When a Si atom (bonded to N and 3 C) of intact adsorbed SiMe3(NMe2) on bare zinc-blende ZnS(110) (coverage 0.82 per nm²) is calculated with PBEsol ΔSCF on r²SCAN+rVV10 geometries (remark: not checked against measurements), the core-level Si 2p3/2 binding-energy shift (relative to Si bonded to N and 3 C in gaseous SiMe3(NMe2)) is 0.43 eV.
When a Si atom (bonded to H and 3 N) of intact adsorbed SiH(NMe2)3 on monoclinic HfO2(-111) fluorinated to 18.3 F atoms/nm² (0.76 nm⁻² coverage) is calculated with r²SCAN ΔSCF on r²SCAN+rVV10 geometries (remark: not checked against measurements; the surface is metastable, as it has a lower form; a bond of the surface opens), the core-level Si 2p3/2 binding-energy shift (relative to Si bonded to H and 3 N in gaseous SiH(NMe2)3) is 3.00 eV, the initial-state part of the Si 2p3/2 shift (relative to Si bonded to H and 3 N in gaseous SiH(NMe2)3) is 3.89 eV and the final-state (screening) part of the Si 2p3/2 shift (relative to Si bonded to H and 3 N in gaseous SiH(NMe2)3) is -0.89 eV.
We ran HSE06 ΔSCF on r²SCAN+rVV10 geometries on a Si atom (in Cl5Si2; bonded to 3 Cl and Si) of the adsorbed product of the step O-H* + Si2Cl6 → O-Si(SiCl3)Cl2* + HCl (SiCl3 = trichlorosilyl) on amorphous Al2O3 with 7.2 OH per nm² (coverage 0.90 per nm²) (remark: not checked against measurements; one small patch, and a learned potential made the glass; the surface is metastable, as it has a lower form; the product may have lower forms) and found that its core-level Si 2p3/2 binding-energy shift (relative to Si bonded to 3 Cl and Si in gaseous Si2Cl6) is -1.20 eV.
When a Si atom (in SiH3; bonded to 3 H, and to Si of the surface) of reacted Si2H6 (split into H5NSi (with NH2 from the slab, with no bond to the surface) and SiH3 (on Si)) on NH2- and H-passivated Si(100)-2×1 (one of each per dimer, NH2 lining one side of the row and H the other) (0.85 nm⁻² coverage) is calculated with PBEsol ΔSCF on r²SCAN+rVV10 geometries (remark: not checked against measurements; other products may be lower), the core-level Si 2p3/2 binding-energy shift (relative to Si bonded to 3 H and Si in gaseous Si2H6) is -2.40 eV.
We ran RPBE ΔSCF on r²SCAN+rVV10 geometries on a Si atom (in Cl3Si; bonded to 3 Cl, and to Ti of the surface; one of 2 alike) of the adsorbed product of the step Si2Cl6 → SiCl3* + SiCl3* (SiCl3 = trichlorosilyl) on clean TiN(100) (0.86 nm⁻² coverage) (remark: not checked against measurements; the product may have lower forms) and found that its core-level Si 2p3/2 binding-energy shift (relative to Si bonded to 3 Cl and Si in gaseous Si2Cl6, after adding the adsorbate-free surface's work function) is -4.50 eV.
We ran PBEsol ΔSCF on r²SCAN+rVV10 geometries on a Si atom (in C6H18Cl2GeSbSi2; bonded to 3 C and Sb; one of 2 alike) of the adsorbed product of the step O-GeCl3* + Sb(SiMe3)3 → O-GeCl2(Sb(SiMe3)2)* + SiMe3Cl (earlier: GeCl4 binds at O-H and loses Cl as HCl) on α-cristobalite SiO2(101) surface with 4.9 single silanol groups per nm² (0.61 nm⁻² coverage) (remark: not checked against measurements; the product may have lower forms; less sure, as electrons probably drifted into a level that the hole pulls down) and found that its core-level Si 2p3/2 binding-energy shift (relative to Si bonded to 3 C and Sb in gaseous Sb(SiMe3)3) is 0.32 eV.
When a Si atom (in SiH3; bonded to 3 H, and to S of the surface) of the adsorbed product of the step S-H* + SiH3(NiPr2) → S-SiH3* + HNiPr2 on Ge(100)-(2×1), with one SH and one H on each dimer, and every SH on the same side of the row (coverage 0.78 per nm²) is calculated with HSE06 ΔSCF on r²SCAN+rVV10 geometries (remark: not checked against measurements; the product may have lower forms), the core-level Si 2p3/2 binding-energy shift (relative to Si bonded to 3 H and N in gaseous SiH3(NiPr2)) is -0.68 eV.
We ran r²SCAN ΔSCF on r²SCAN+rVV10 geometries on a Si atom (in C8H20N2Si; bonded to 2 N, and to O and 2 Ru of the surface) of reacted SiH2(NEt2)2 (split into C8H20N2Si (on O and Ru) and 2 × H (on Ru)) on O(2×2)/Ru(0001) surface with hcp-site O at 1/4 ML coverage (0.57 nm⁻² coverage) (remark: not checked against measurements; other products may be lower) and found that its core-level Si 2p3/2 binding-energy shift (relative to Si bonded to 2 H and 2 N in gaseous SiH2(NEt2)2, after adding the adsorbate-free surface's work function) is -0.15 eV, its initial-state part of the Si 2p3/2 shift (relative to Si bonded to 2 H and 2 N in gaseous SiH2(NEt2)2, after adding the adsorbate-free surface's work function) is 2.35 eV and its final-state (screening) part of the Si 2p3/2 shift (relative to Si bonded to 2 H and 2 N in gaseous SiH2(NEt2)2, after adding the adsorbate-free surface's work function) is -2.50 eV.
When a Si atom (in Cl3Si; bonded to 3 Cl, and to O of the surface) of reacted SiHCl3 (split into Cl3HOSi (with OH from the slab, with no bond to the surface) and H (on Si)) on Si0.5Ge0.5(100) slab with one Si-bound OH and one Ge-bound H per dimer, alternating between the two sides of the row (0.82 nm⁻² coverage) is calculated with r²SCAN ΔSCF on r²SCAN+rVV10 geometries (remark: not checked against measurements; one random arrangement of the alloy; other products may be lower), the core-level Si 2p3/2 binding-energy shift (relative to Si bonded to H and 3 Cl in gaseous SiHCl3) is -1.36 eV, the initial-state part of the Si 2p3/2 shift (relative to Si bonded to H and 3 Cl in gaseous SiHCl3) is -0.20 eV and the final-state (screening) part of the Si 2p3/2 shift (relative to Si bonded to H and 3 Cl in gaseous SiHCl3) is -1.16 eV.
When a Si atom (in C6H16NSi; bonded to 2 H and N, and to O of the surface) of reacted SiH3(NiPr2) (split into C6H16NSi (on O) and H (on Zn)) on hydroxyl-terminated wurtzite ZnO(0001) with bridging OH at a surface density of 5.6 nm⁻² (0.92 nm⁻² coverage) is calculated with HSE06 ΔSCF on r²SCAN+rVV10 geometries (remark: not checked against measurements; the slab has an unscreened polarization field; other products may be lower), the core-level Si 2p3/2 binding-energy shift (relative to Si bonded to 3 H and N in gaseous SiH3(NiPr2)) is -2.06 eV.
We ran RPBE ΔSCF on r²SCAN+rVV10 geometries on a Si atom (in SiH; bonded to H, and to N and 2 Ta of the surface) of reacted SiH3 (split into SiH (on N and Ta) and 2 × H (on Ta)) on bare cubic TaN(100), distorted (coverage 0.65 per nm²) (remark: not checked against measurements; the thin slab distorts; the surface is metastable, as it has a lower form; the slab is probably too thin, so it may be 0.4 eV off; other products may be lower) and found that its core-level Si 2p3/2 binding-energy shift (relative to Si bonded to 4 H in gaseous SiH4, after adding the adsorbate-free surface's work function) is -4.25 eV.
When a Si atom (in C6H18N3Si; bonded to H and 3 N, and to N of the surface) of reacted SiH(NMe2)3 (split into C6H18N3Si (on N and Si) and H (on N)) on pristine (0001) facet of β-phase Si3N4 (0.67 nm⁻² coverage) is calculated with HSE06 ΔSCF on r²SCAN+rVV10 geometries (remark: not checked against measurements; the surface is metastable, as it has a lower form; other products may be lower), the core-level Si 2p3/2 binding-energy shift (relative to Si bonded to H and 3 N in gaseous SiH(NMe2)3) is 1.31 eV.